Computed values

Within r2SCAN molecular dynamics, the recoil ejection of F from the surface of initially bare amorphous InGaZnO4, then modified (added HF: 6.0 per nm²) (kick along the outward normal to the F atom, which has 1 F-Zn and 1 F-In bonds to the surface and lies 0.38 Å below the highest atom, 1.16 nm² cell at 0 K, one trajectory after a recoil of 6.129 eV) (remark: the fragment may still share charge with the slab where its flight was stopped; a learned potential made the glass) is found to have a kinetic energy of the F along the normal (at 65.42 fs) of 1.61 eV.
A recoiling Ga atom in GaN (P63mc) (wurtzite structure, bonded to 4 N, 192-atom cell at 0 K, kicked along [0.91 -0.22 -0.69 -1], 48° from pointing at a bonded neighbour, on a line that passes 0.9 Å from the N atom 4.5 Å ahead, one trajectory after a recoil of 29.7 eV) was studied in r2SCAN molecular dynamics, where its time of the highest potential energy equals 97.5 fs, its distance of the struck atom from its site (at the highest potential energy) equals 3.44 Å, its closest Ga-Ga approach in the cell equals 1.79 Å, its closest Ga-N approach in the cell equals 1.61 Å and its closest N-N approach in the cell equals 2.45 Å.
Within RPBE on rescaled r2SCAN geometries, cleavage fracture on (100) planes in orthorhombic Cu<sub>3</sub>Sn (Pmmn) (D0ₐ type, lattice setting b < c < a, cleaved between planes spaced 1.35 Å, mixed Cu-Sn termination on one face and pure Cu on the other) (remark: not checked against measurements) is found to have a relaxed work of separation (both faces together, in the 1×1 cell) of 1.645 J/m², a rigid work of separation (both faces together, unrelaxed) of 1.914 J/m² and a peak traction (in rigid separation, estimated at r2SCAN's peak opening) of 12.3 GPa.
Within r2SCAN on HSE06 geometries, Ga on Mg's site next to interstitial H in MgO (Fm-3m) (charge -1, spin 1/2, about C3v symmetry, nucleus: O with 6 Mg at 2.03 to 2.19 Å and 1 H at 2.09 Å, 3.7 Å from the atom with the most spin) (remark: this charge is never the stable one) is found to have a quadrupole coupling eQVzz/h of ¹⁷O of 0.98 MHz and a net spin on the atom (in its Voronoi cell) of 0.025 electrons.
Within a mean-field microkinetic model on r2SCAN+rVV10//rev-vdW-DF2 (worse than guessing on published processes), thermal atomic layer deposition of rhodium on Rh(100) using CpRh(C2H4)2 followed by O<sub>2</sub> and then H<sub>2</sub> (doses: 10 Pa for 2 s then 100 Pa for 10 s then 100 Pa for 10 s, with 5 s purges) (remark: this model missed its lab check; the precursor already loosens a ligand as it lands; the model has no sink for the precursor's carbon, so any that stays limits growth; saturation is unsure, as dense layers rebuild the surface) is found to have a lowest temperature of the ALD window (scanned from 50 to 400 °C) of 50 °C.
Within r2SCAN meta-GGA, the nitrogen–copper complex (N<sub>O</sub>–Cu<sub>i</sub>) in m-HfO<sub>2</sub> (defect charge +2, O site with CN = 3, host d(O–Hf) = 2.04–2.14 Å) (remark: such values missed their lab check) is found to have an initial-state O 1s binding-energy shift from the perfect crystal (one atom 3.1 Å from the defect's centre) of 0.42 eV, an initial-state O 1s binding-energy shift from the perfect crystal (one atom 3.7 Å from the defect's centre) of 0.44 eV, an initial-state O 1s binding-energy shift from the perfect crystal (one atom 3.8 Å from the defect's centre) of 0.56 eV, an initial-state O 1s binding-energy shift from the perfect crystal (one atom 4.4 Å from the defect's centre) of 0.61 eV and an initial-state O 1s binding-energy shift from the perfect crystal (one atom 5.2 Å from the defect's centre) of 0.58 eV.
Within HSE06 hybrid DFT, the vacancy–vacancy complex (VO–VO) in zircon (ZrSiO<sub>4</sub>) (charge -3, spin 1/2, about C1 symmetry, nucleus: O with 1 Si at 1.61 Å and 2 Zr at 2.18 to 2.42 Å, 3.73 Å from the atom with the most spin) is found to have a principal ¹⁷O hyperfine value (smallest in size) of -5.16 MHz, a principal ¹⁷O hyperfine value (middle in size) of -5.30 MHz, a principal ¹⁷O hyperfine value (largest in size) of -8.49 MHz and a core-polarization part of the isotropic ¹⁷O hyperfine coupling of 0.51 MHz.
Ge on P's site at the P core of the 90° Shockley partial in InP (F-43m) (Burgers vector 1/6⟨112⟩, line along ⟨110⟩, glide plane (111), core structure: glide set, with the double-period reconstruction, one defect per 16.7 Å of line) was studied in dielectric-dependent r2SCAN hybrid on r2SCAN geometries (remark: the same calculation in r2SCAN missed its lab check in Si; includes the potential of a charged line, which depends on the cell), where its binding energy to the dislocation (positive if they attract, charge -1) equals 1.04 eV.
charge-compensated La-doped HfO<sub>2</sub>, space group Pbcn (No. 60), 6.25% cation-site doping, 1.56% of O sites vacant (+2% biaxial strain relative to the polar phase's (111) plane, lowest-energy orientation for this phase, one Hf<sub>30</sub>La<sub>2</sub>O<sub>63</sub> SQS cell) was studied in r2SCAN meta-GGA (remark: not checked against measurements), where its shortest edge of the pseudocubic cell equals 5.056 Å, its middle edge of the pseudocubic cell equals 5.239 Å and its longest edge of the pseudocubic cell equals 5.546 Å.
Within r2SCAN+rVV10, an O dangling bond (backed by two Hf) near the interface of amorphous HfO2 on monolayer MoS2 (1.4 Å into the amorphous HfO2 from interface 2, total charge 0, reaction: O-H + H′2 → O-H′ + HH′) (remark: one path at one site in one model; not checked against measurements) is found to have an energy of the initial state relative to the neutral passivated site alone and H2 in the gas of 0.14 eV, an energy of the transition state relative to the neutral passivated site alone and H2 in the gas of 1.40 eV and an energy of the final state relative to the neutral passivated site alone and H2 in the gas of 0.11 eV.
Within r2SCAN+rVV10, the reaction La-O + H2 → La-H + H-O of one molecule with one La-O bond in LaAlO<sub>3</sub> in the amorphous state (single typical site, bond length 2.5 Å, first shell of target La: 8 O, of leaving O: 1 Al and 3 La, angles to the bond at O: 92°, 98°, 104°) (remark: barely checked against measurements; a learned potential made the glass; other bonds change too; probably about 0.2 eV too low, to judge by coupled cluster on molecules; the search is unsure in glasses with a metal; leaves out any barrier to the bond's final parting; includes a lasting rearrangement of the glass) is found to have a transition-state energy (relative to the free gas and the empty glass) of 1.80 eV.
The gallium–nitrogen complex (GaZr–NO) in monoclinic ZrO<sub>2</sub> (q = +1, S = 1/2, 3-fold coordinated O site with a mean Zr–O distance of 2.09 Å, approximate C1 symmetry) was studied in PBEsol on HSE06 geometries (remark: this charge is never the stable one), where its net spin on all the Ga atoms equals 0.00 electrons, its net spin on all the N atoms equals 0.71 electrons, its net spin on all the O atoms equals 0.28 electrons and its net spin on all the Zr atoms equals 0.01 electrons.
H on O's site in a stack of amorphous HfO<sub>2</sub> between TiN(001) electrodes (site coordinated to 2 Hf and 1 Ti, 1.8 Å from the electrode's surface plane at interface 1, 8.6×10¹³ cm⁻²) was studied in HSE06 hybrid DFT (remark: one site in one model; not checked against measurements), where its formation energy at the electrode's Fermi level (against H2 molecules and O2 molecules) equals 4.93 eV.
Within r2SCAN meta-GGA, the carbon–hydrogen complex (C<sub>i</sub>–H<sub>i</sub>) in cubic C (Fd-3m) (net spin moment: 0 μB for charge +1, 1 μB for charge 0) is found to have a mass-weighted displacement ΔQ between the charge states (+1/0) of 0.33 amu^½ Å and a largest displacement of an atom between the charge states (+1/0) of 0.03 Å.
Within ωB97M-V//ωB97X-D3(BJ), Si(CH<sub>3</sub>)<sub>3</sub>(NH<sub>2</sub>) + NH<sub>3</sub> → Si(CH<sub>3</sub>)<sub>2</sub>(NH<sub>2</sub>)<sub>2</sub> + CH<sub>4</sub> (gas-phase protonolysis) is found to have a Eckart tunneling factor at the highest transition state (100 °C) of 1.9, a Eckart tunneling factor at the highest transition state (200 °C) of 1.5, a Eckart tunneling factor at the highest transition state (300 °C) of 1.3 and a Eckart tunneling factor at the highest transition state (400 °C) of 1.2.
An H on metal at interstitial H (charge -1) in a-InGaZnO (In:Ga:Zn = 5:1:3) was studied in r2SCAN meta-GGA (remark: such values missed their lab check, which had only other elements; a learned potential made the glass; some sites include a lasting rearrangement of the glass; most sites probably have a lower form), where its size of the quadrupole coupling C_Q of ²H (mean over 24 sites) equals 0.052 MHz, its size of the quadrupole coupling C_Q of ²H (lowest of 24 sites) equals 0.022 MHz, its size of the quadrupole coupling C_Q of ²H (highest of 24 sites) equals 0.096 MHz, its scatter (1σ) of the size of the quadrupole coupling C_Q of ²H (over 24 sites) equals 0.020 MHz, its size of the quadrupole coupling C_Q of ²H (mean over the 8 sites where it's bonded to 2 In) equals 0.052 MHz and its size of the quadrupole coupling C_Q of ²H (mean over the 8 sites where it's bonded to 1 In and 1 Zn) equals 0.055 MHz.